Q: What does r2SCAN+U+rVV10 give for Cu5IrCl12 in C2/m?
A: The states at the Fermi level per eV per atom of its element (Cu 3d) is 0.57, the states at the Fermi level per eV per atom of its element (Ir 5d) is 0.23 and the states at the Fermi level per eV per atom of its element (Cl 3p) is 0.15.

Q: What does r2SCAN give for Ba2SrZn2 in P4/mbm?
A: The states at the Fermi level per eV per atom of its element (Ba 5d) is 0.90, the states at the Fermi level per eV per atom of its element (Sr 4d) is 0.54 and the states at the Fermi level per eV per atom of its element (Zn 3d) is 0.003.

Task: estimate the r2SCAN result for ZrCo2Zn in Fm-3m.
Answer: states at the Fermi level per eV per atom of its element (Zr 4d) 0.38, states at the Fermi level per eV per atom of its element (Co 3d) 0.38 and states at the Fermi level per eV per atom of its element (Zn 3d) 0.015

Task: estimate the r2SCAN result for Nb4Fe5Zn in P4/mmm.
Answer: states at the Fermi level per eV per atom of its element (Nb 4d) 0.51, states at the Fermi level per eV per atom of its element (Fe 3d) 0.49 and states at the Fermi level per eV per atom of its element (Zn 3d) 0.011

Q: What does r2SCAN give for Ca2Au7Zn12 in P-3?
A: The states at the Fermi level per eV per atom of its element (Ca 3d) is 0.41, the states at the Fermi level per eV per atom of its element (Au 5d) is 0.049 and the states at the Fermi level per eV per atom of its element (Zn 3d) is 0.005.

Task: estimate the r2SCAN result for Zr5InGa2 in I4/mcm.
Answer: states at the Fermi level per eV per atom of its element (Zr 4d) 0.86, states at the Fermi level per eV per atom of its element (In 5s) 0.010, states at the Fermi level per eV per atom of its element (In 5p) 0.14, states at the Fermi level per eV per atom of its element (Ga 4s) 0.019 and states at the Fermi level per eV per atom of its element (Ga 4p) 0.24

Q: What does r2SCAN give for YZr2Fe9 in R-3m?
A: The states at the Fermi level per eV per atom of its element (Y 4d) is 0.35, the states at the Fermi level per eV per atom of its element (Zr 4d) is 0.38 and the states at the Fermi level per eV per atom of its element (Fe 3d) is 0.39.

Task: estimate the r2SCAN result for LaMgPd2Al in P4/nmm.
Answer: states at the Fermi level per eV per atom of its element (La 5d) 1.05, states at the Fermi level per eV per atom of its element (La 4f) 0.10, states at the Fermi level per eV per atom of its element (Pd 4d) 0.19 and states at the Fermi level per eV per atom of its element (Al 3p) 0.62

Q: What does r2SCAN give for V5Fe6Ni in Immm?
A: The states at the Fermi level per eV per atom of its element (V 3d) is 0.68, the states at the Fermi level per eV per atom of its element (Fe 3d) is 0.80 and the states at the Fermi level per eV per atom of its element (Ni 3d) is 1.40.

Task: estimate the r2SCAN result for Rb2AgHg in P21/m.
Answer: states at the Fermi level per eV per atom of its element (Ag 4d) 0.010 and states at the Fermi level per eV per atom of its element (Hg 5d) 0.004

Task: estimate the r2SCAN result for Zr4CoC2 in Cmcm.
Answer: states at the Fermi level per eV per atom of its element (Zr 4d) 0.46, states at the Fermi level per eV per atom of its element (Co 3d) 0.44 and states at the Fermi level per eV per atom of its element (C 2p) 0.090

Task: estimate the r2SCAN result for Hf4VFe5 in P4/mmm.
Answer: states at the Fermi level per eV per atom of its element (Hf 5d) 0.24, states at the Fermi level per eV per atom of its element (V 3d) 0.43 and states at the Fermi level per eV per atom of its element (Fe 3d) 0.54